Computed values

beta-Ga2O3 (C2/m) containing 3.2×10²¹ iodine atoms per cubic centimeter in place of 5.56% of its oxygen atoms, periodic array of neutral dopants, site beside 3 Ga (1 of them tetrahedral), at the undoped r2SCAN lattice, site symmetry m
functional: DFT (r2SCAN)
remark: not checked against measurements
interatomic distance from I averaged over its first nearest neighbors (1NN): 2.553 Å
minimum nearest-neighbour distance of I: 2.508 Å
longest bond distance from I to its first coordination shell: 2.643 Å
displacement of the I atom from its ideal lattice site: 0.60 Å
mean bond distance between the atom to be replaced and its first neighbours in the perfect host crystal: 1.909 Å

wurtzite CdSe (P6₃mc) in which I replaces 6.25% of the Se atoms, a dopant density of 1.1×10²¹ cm⁻³, periodic supercell, dopant charge state q = 0, undoped r2SCAN+rVV10 cell parameters, site point group 3m
functional: DFT (r2SCAN)
remark: not checked against measurements
interatomic distance from I averaged over its first nearest neighbors (1NN): 2.973 Å
minimum nearest-neighbour distance of I: 2.955 Å
longest bond distance from I to its first coordination shell: 3.026 Å
displacement of the I atom from its ideal lattice site: 0.06 Å
mean bond distance between the atom to be replaced and its first neighbours in the perfect host crystal: 2.642 Å

cubic ZnS (F-43m) doped with I on 1.56% of the S sites (4.0×10²⁰ cm⁻³), neutral dopants in a periodic supercell, lattice constants fixed at the undoped r2SCAN values, -43m site symmetry
functional: DFT (r2SCAN)
remark: not checked against measurements
interatomic distance from I averaged over its first nearest neighbors (1NN): 2.725 Å
displacement of the I atom from its ideal lattice site: 0.00 Å
mean bond distance between the atom to be replaced and its first neighbours in the perfect host crystal: 2.334 Å